| Formula | Symmetry | System | Method | Remark | Result |
|---|---|---|---|---|---|
| the gas-phase dissociation TeH(NHtBu)⁻ (in loosely held pieces) → Te(NHtBu)⁻ + H | - | - | ωB97M-V//ωB97X-D3(BJ) | not checked against measurements | ΔE of dissociation at 0 K 1.46 eV |
| monoclinic HfO2 | P21/c | magnesium incorporated on the hafnium sublattice adjacent to titanium incorporated on the hafnium sublattice (MgHf–TiHf), total magnetic moment 0 μB for q = 0 and 1 μB for q = -1, metastable configuration at q = -1 | r2SCAN meta-GGA | one charge is never the lowest (negative U); one vibration describes it poorly; the host also self-traps holes; such barriers missed their lab check, and real ones can be far lower | classical hole capture barrier at charge -1 from the configuration coordinate diagram 0.57 eV |